First-principles data

* orthorhombic molybdenum diphosphide (No. 36), +2% equibiaxial strain in (100), other strain components zero: r2SCAN density of states within about 0.2 eV of the Fermi level 0.158 states/eV per atom, energy relative to the unstrained cell 16.24 meV/atom, mean in-plane stress, positive in tension 8.372 GPa
* Mn (R-3m), at 10 GPa: WC density of states within about 0.2 eV of the Fermi level 1.345 states/eV per atom, mean Fermi velocity 3.038 10⁵ m/s
* tetragonal VRhZn (No. 129): r²SCAN+D3(BJ)-ATM (remark: doubtful: the average over energy may be far from the value at the Fermi level itself, and can even change the other way) density of states within about 0.2 eV of the Fermi level 0.631 states/eV per atom
* tetragonal AlZn (No. 141): HSE06 density of states within about 0.2 eV of the Fermi level 0.271 states/eV per atom, mean Fermi velocity 16.78 10⁵ m/s
* cubic LaNi4Cu (No. 216): PBEsol density of states within about 0.2 eV of the Fermi level 1.059 states/eV per atom
* D019 WCo3, uniaxial [0001] strain of -1%: LDA density of states within about 0.2 eV of the Fermi level 0.992 states/eV per atom, spin polarisation near the Fermi level -0.76 %, largest spin moment on one atom 0.138 μB
* hexagonal Re3SnGe2 (No. 191), with the lattice vectors of Mn3SnGe2: PBEsol density of states within about 0.2 eV of the Fermi level 0.759 states/eV per atom
* BaRuP (P4/nmm), on the lattice of SrRuP: HSE06 density of states within about 0.2 eV of the Fermi level 0.575 states/eV per atom
* ScAlGe (P-62m): LDA density of states within about 0.2 eV of the Fermi level 0.432 states/eV per atom
* orthorhombic TaNbPd4 (No. 47): r²SCAN+SOC density of states within about 0.2 eV of the Fermi level 0.600 states/eV per atom
* trigonal YIn2S3 (No. 164): r2SCAN density of states within about 0.2 eV of the Fermi level 0.372 states/eV per atom, shear modulus (Hill average) 21.03 GPa, Young's modulus (Hill average) 55.11 GPa, elastic constant C11 81.03 GPa, elastic constant C12 28.01 GPa, elastic constant C13 33.85 GPa
* rhombohedral Al5P2As2Bi (No. 160): r²SCAN-L density of states within about 0.2 eV of the Fermi level 0.049 states/eV per atom
* tetragonal LaAu2Zn2B (No. 123): AM05 density of states within about 0.2 eV of the Fermi level 0.604 states/eV per atom
* tetragonal Ca2Sn2AsP (No. 99): LAK density of states within about 0.2 eV of the Fermi level 0.223 states/eV per atom
* cubic Cu6Si2N (No. 225): PBEsol (remark: doubtful) density of states within about 0.2 eV of the Fermi level 0.402 states/eV per atom
* Sc2GeS (P63/mmc): r2SCAN density of states within about 0.2 eV of the Fermi level 0.236 states/eV per atom
* ZrNi2Cu (P4/mmm): OFR2 density of states within about 0.2 eV of the Fermi level 0.329 states/eV per atom, mean Fermi velocity 4.924 10⁵ m/s
* cubic MgLu3O (No. 221): rev-vdW-DF2 density of states within about 0.2 eV of the Fermi level 0.531 states/eV per atom
* tetragonal Ag5Al (No. 123), +1.5% [100] uniaxial strain, lateral dimensions fixed: v2-sregTM density of states within about 0.2 eV of the Fermi level 0.289 states/eV per atom
* tetragonal Al4NPAs2 (No. 111), +2% isotropic strain within the (001) plane: LDA density of states within about 0.2 eV of the Fermi level 0.035 states/eV per atom
* NaCl-type indium arsenide, -4.5% [110] uniaxial strain, lateral dimensions fixed: r²SCAN+D3(BJ) density of states within about 0.2 eV of the Fermi level 0.489 states/eV per atom, mean Fermi velocity 8.112 10⁵ m/s, uniaxial stress, positive in tension -6.907 GPa
* tetragonal Hf2GaBi3 (No. 115), pressurized to 3 GPa: vdW-DF3-opt1 density of states within about 0.2 eV of the Fermi level 0.443 states/eV per atom
* monoclinic WNb4 (No. 12): vdW-DF2 density of states within about 0.2 eV of the Fermi level 1.327 states/eV per atom
* hexagonal TiNbSnC (No. 187): LDA (VWN) density of states within about 0.2 eV of the Fermi level 0.601 states/eV per atom